Simulation summary

Within r²SCAN, CaNi4Ge2 [P42/mnm] is found to have a magnitude of CQ(Ni) of 4.19 MHz, a highest ν_NQR(Ni) of 2.23 MHz, an EFG Vzz (Ge) of 6.14 ×10²¹ V/m², a (Vxx − Vyy)/Vzz at the Ge site of 0.42, a magnitude of CQ(Ge) of 29.1 MHz and a highest ν_NQR(Ge) of 4.78 MHz.